DFT results

With SevenNet-0 (machine-learned potential), we obtain for the point defect Pt(Ir) in SrIrZn2 (R3m) (on 1 of 8 sublattice sites) a ΔE_sub of -1.18 eV.
Calculations on the point defect Ni(Co) in InCoSb (F-43m) (on 1 of 8 sublattice sites) with DFT-HSE06 yield a ΔE_sub of -1.25 eV.
With r2SCAN+SOC, we obtain for the point defect Hf(Sr) in SrCa2Cu2 (P4/mbm) (on 1 of 6 sublattice sites) (remark: doubtful: it includes the strain energy of another functional's geometry) a ΔE_sub of 0.80 eV.
Calculations on the point defect As(O) in Ca3SiO (Imma) (on 1 of 6 sublattice sites) with DFT-HSE06 (remark: doubtful: it includes the strain energy of another functional's geometry) yield a ΔE_sub of 6.60 eV.